First-principles data

Q: What does r2SCAN give for In3GaPAs3 (space group P3m1)?
A: The formation energy from the elements is -0.4 eV/atom.

Q: What does MACE-MPA-0 (machine-learned potential) give for tetragonal LaMnTiGe₂ (space group I4̄m2, No. 119)?
A: The formation energy from the elements is -0.6 eV/atom.

Task: estimate the SevenNet-0 (machine-learned potential) result for monoclinic Fe₂Zr₃Si₄ (space group C2/m, No. 12).
Answer: formation energy from the elements -0.8 eV/atom

Q: What does optB88-vdW give for orthorhombic ZrSnS₄ (space group Imma, No. 74) (remark: doubtful: it includes the strain energy of another functional's geometry)?
A: The formation energy from the elements is -1.1 eV/atom.